Calculated properties

At the rev-vdW-DF2 level, the band of the symmetric C-H stretch of CH2 bonded to C and N (2 modes per cell) at the reacting site after the step O-H* + SiMe3(NEt2) → O-SiMe2(NEt2)* + CH4 on a-SiO₂ surface at a coverage of 4.1 OH/nm² (cell area 1.5 nm²) (remark: such values missed their lab check in r2SCAN+rVV10; one small patch, and a learned potential made the glass; the product may have lower forms) shows a harmonic wavenumber (intensity-weighted mean) of 2920 cm-1.
According to rev-vdW-DF2, the reaction (CH3)3CNH2* → (CH3)3CNH* + H* on Mo(110) precovered with 10.7 NH per nm² (1.12 nm² cell) has a N-H distance in the transition state (breaking bond) of 1.54 Å, a magnitude of the transition state's imaginary frequency (rigid slab) of 1107 cm-1, a net Bader charge on the adsorbate in the transition state of -0.49 e and a zero-point correction to the forward barrier of -0.21 eV.
According to r2SCAN meta-GGA, Rh on W's site in WSi2 in I4/mmm has a Bader charge of Rh of -0.73 e, a magnetic moment of Rh of 0 μB, a relaxation volume of -0.3 Å³, a shortest Rh-Si distance of 2.62 Å and a shortest Rh-W distance of 3.22 Å.
According to rev-vdW-DF2, an ordered monolayer of the thiol C4H10S (R-SH → RS* + ½ H2, R = butyl) on pristine TiC(100) (molecular coverage 5.36 nm⁻², 1 per periodic cell) (remark: this kind of calculation missed its lab check) has a monolayer thickness (from the uncoated surface's top atom to the molecules', not counting H) of 6.5 Å.
According to LAK on r²SCAN geometries, an H atom (of a hydroxyl; nearest O at 0.974 and 1.87 Å; its O has In at 2.19 Å (which has 6 O), In at 2.20 Å (6 O), In at 2.34 Å (4 O)) at interstitial H (charge -1; as a hydroxyl; nearest metals In at 2.5 Å, Ga at 2.6 Å, In at 2.6 Å, In at 2.7 Å and In at 3.3 Å) in a-In-Ga-O (cation ratio In:Ga = 2:1) (remark: such values missed their lab check, which had only other elements; a learned potential made the glass; metals trap two of the electrons, and in HSE06 such forms are almost never as stable as charge +1) has a quadrupole coupling C_Q of ²H of 0.269 MHz and a field-gradient asymmetry η of 0.05.
At the r2SCAN meta-GGA level, an In atom (bonded to 6 O at 2.10 to 2.22 Å) in a-In-Ga-O (cation ratio In:Ga = 3:1) (melt-quench model no. 8, without defects) (remark: such values missed their lab check, which had only other elements; a learned potential made the glass) shows a quadrupole coupling C_Q of ¹¹⁵In of 133 MHz and a field-gradient asymmetry η of 0.32.
According to B3LYP-D4/C-PCM, the third intermediate in the aqueous cleavage of the Ge-N bond of GeF3-NHGe(OH)3 (a cluster model of the oxidised surface of a nitride of Ge) by HF (3 further explicit waters, etchant at 1 mol/L, associative path; at this point: adduct) has a Ge-N distance (bond to the leaving group) of 2.055 Å, a Ge-O distance (new bond) of 1.778 Å and an angle between the new bond and the bond to the leaving group of 95 degrees.
At the HSE06 hybrid DFT level, P on S's site in zinc-blende ZnS in F-43m (net spin 1 μB at charge +2 and 0 μB at charge +1) (remark: one charge is never the lowest (negative U)) shows a mass-weighted displacement ΔQ between the charge states (+2/+1) of 4.54 amu^½ Å and a largest displacement of an atom between the charge states (+2/+1) of 0.43 Å.
At the rev-vdW-DF2 level, SiCl₄ on Si-terminated tetragonal MoSi₂(112) in the presence of preadsorbed iodine (5.6 × 10¹⁴ atoms/cm²) (surface cell area 1.24 nm²) (remark: the surface itself rearranges) shows a net Bader charge on the adsorbate of -0.02 e, a work function change on adsorption of -0.01 eV and a highest harmonic wavenumber of the adsorbate of 593 cm-1.
According to DD-r²SCAN, the nitrogen–scandium complex (Nᵢ–Sc_{Ga}) in wurtzite gallium mononitride (most stable configuration of each charge state) (remark: not checked against measurements) has a lowest principal value of the elastic dipole (positive if it expands the crystal) (charge +1, Fermi level at the valence band top) of 11.6 eV, a middle principal value of the elastic dipole (positive if it expands the crystal) (charge +1, Fermi level at the valence band top) of 23.2 eV and a highest principal value of the elastic dipole (positive if it expands the crystal) (charge +1, Fermi level at the valence band top) of 32.6 eV.
At the r²SCAN+rVV10 level, a shorted capacitor of wurtzite Al0.86B0.14N (0001) between N-ended TaN(111) electrodes (8 cation planes thick, ordered alloy with zigzag chains of the rarer cation, rock-salt TaN strained to fit the film, single domain, at the interface that the polarization points away from) (remark: not checked against measurements; an electrode reconstructed; an interface reacted) shows a distance from the film's outermost cations to the electrode's first plane of 3.38 Å, a buckling of the electrode's first plane of 0.57 Å, a Bader charge of the nearer half of the electrode of 4.01 e/nm², a mean Bader charge of the film's outermost N of -2.18 e and a greatest height of the film's N beyond its outermost cations of 0.89 Å.
According to DD-PBE0 on HSE06 geometries, the hydrogen–tantalum complex (Hᵢ–Ta_{Hf}) in ordered Hf₀.₅Zr₀.₅O₂ in Pc (polar orthorhombic phase, Hf and Zr in alternate (001) planes, charge +1, spin 1/2, about C1 symmetry, nucleus: O with 1 Ta at 2.13 Å, 2 Zr at 2.16 to 2.26 Å, 1 Hf at 2.26 Å and 1 H at 2.43 Å, 2.13 Å from the atom with the most spin) (remark: this charge is never the stable one) has an isotropic ¹⁷O hyperfine coupling a of 1.46 MHz, an axial ¹⁷O hyperfine coupling b (A∥ = a + 2b) of -4.01 MHz, a quadrupole coupling eQVzz/h of ¹⁷O of 0.94 MHz and a net spin on the atom (in its Voronoi cell) of 0.039 electrons.
According to r²SCAN on r²SCAN+rVV10 geometries, the reaction Al-O + HCl → Al-Cl + H-O of one molecule with one Al-O bond in amorphous HfAl₂O₅ network (attack at the Al of one AlO4 unit, 1.68 Å bond taken as typical, leaving O shared by 2 Al with a bridging angle of 139°) (remark: the same calculation in r2SCAN+rVV10 missed its lab check on reaction energies; a learned potential made the glass; other bonds change too; the search is unsure in glasses with a metal; the molecule falls apart with no barrier; the attacked bond doesn't fully break) has a reaction energy (from the free gas and the empty glass, negative if favourable) of 1.88 eV.
According to r2SCAN meta-GGA, a Zn atom (bonded to 4 O; 3.87 Å from the defect) at an O vacancy (charge +2; the missing O was bonded to 2 In and 2 Zn; nearest metals Zn at 2.2 Å, Zn at 2.2 Å, Ga at 2.7 Å, In at 2.8 Å and In at 2.9 Å) in amorphous InGaZnO_x (In/Ga/Zn molar ratio 1/1/4) (remark: not checked against measurements; a learned potential made the glass; without the cell's charged background, about 0.2 eV higher per unit of positive charge; with the core hole its sign may differ) has an initial-state Zn 1s binding-energy shift (relative to its element's mean in the defect-free film) of -0.05 eV and an initial-state Zn 1s binding-energy shift (relative to the same atom without the defect) of 0.08 eV.
At the r2SCAN meta-GGA level, a freestanding (110) thin film (t = 3.1 nm) of PtAl in P2₁3 (54-atomic-layer slab, Al-terminated on both sides, unrelaxed spacing of 0.65 Å to the subsurface Al/Pt layer, T = 300 K, transport along [001]) (remark: not checked against measurements) shows a ballistic conductance per width of 9.69 G₀/nm, a ballistic conductance per cross-sectional area of 0.242 ×10¹⁵ S/m², a ratio to the bulk's ballistic conductance per area of 1.20 and a ratio to the bulk's conductivity (at the same constant relaxation time) of 0.896.
According to r²SCAN+rVV10, the reaction N-H* + MoO2Cl2 → N-MoO2Cl* + HCl (first ligand exchange) on θ-TaN(0001), with a full layer of NH in the places of the next N (0.89 nm² cell) (remark: not checked against measurements; its electronic state is in doubt) has a reaction energy (from the separated reactants to the separated products) of -1.09 eV.